| Formula | Symmetry | Case | Theory | Remark | Enthalpy difference with respect to the Pm-3m structure [meV atom⁻¹] |
|---|---|---|---|---|---|
| AlS3Y | R-3c | P = 2.5 GPa | PW91 | - | -347.5 |
| cubic perovskite O3SrZr | - | structure relaxed from Pmmm at 5 GPa | SCAN | doubtful: it includes the strain energy of another functional's geometry | 0.01 |
| tetragonal SrSnO3 | I4/mcm | at 7.5 GPa | revPBE+D3(BJ) | doubtful: it includes the strain energy of another functional's geometry | -52.01 |
| CsHgBr3 | Amm2 | at 0.5 GPa | GGA-PBE | - | -1.75 |